Computed values

When BeAs₂ (I4₁/amd, #141) is calculated with DFT-HSE06, the calculated band gap is 0.21 eV.